Calculations on magnesium aluminum oxide (MgAl₁₀O₁₆) in R3m, #160 with r2SCAN yield a formation energy of -3.27 eV per atom.
Calculations on intermetallic CrCo₃ in P6̄m2, #187 with OFR2 yield a calculated band gap of 0.00 eV.
Calculations on LiZn2F5 in C2/c (temperature: 900, bands: hse06, carriers: electrons, doping: 19) with strained cells' stresses (r2SCAN) yield a longitudinal modulus, as AMSET was given it of 111 GPa.
Calculations on intermetallic Mg₅Ga₂ in Ibam, #72 with r2SCAN yield a bulk modulus of 50 GPa.
With r2SCAN+rVV10, we obtain for the (010) surface of Ag2CdSnSe3S in Cm (remark: perhaps lowered by a distortion) a surface energy of 0.53 J/m².
With r2SCAN, we obtain for AlGeO3 in P-31m (gap: HSE06, wavelength: 171, thickness: 500) a calculated Kane energy of the transition across the least direct gap of 3.69 eV.
With r2SCAN+rVV10, we obtain for rubidium gadolinium sulfide (RbGdS₄) in P4/nbm, #125 a magnetic moment of 0.00 μB per atom.
With r2SCAN, we obtain for terbium rhodium antimonide (TbRhSb) in Pnma, #62 (remark: 4f moments left out) a magnetic moment of 0.00 μB per atom.
Calculations on potassium copper tantalum sulfide (KCu₂TaS₄) in Ama2, #40 with GLLB-SC yield a calculated excess of the least direct gap over the band gap in GLLB-SC of 0.04 eV.
Calculations on Be2PN3 in Cmc21 with r2SCAN yield a density of 3.22 g/cm³, an energy above competing phases of -166 meV/atom and a cohesive energy of 5.38 eV/atom.
Calculations on BaTi2As2O in P4/mmm with r2SCAN yield a volume of 20.1 Å³ per atom.
With r2SCAN, we obtain for bismuth platinum sulfide (BiPtS) in P2₁3, #198 a free path beyond which half of the heat is carried at 300 K by the Boltzmann equation in r2SCAN of 34.5 nm and a share of the heat-carrying phonons' scattering that is by four-phonon collisions in r2SCAN at 300 K of 6.34 %.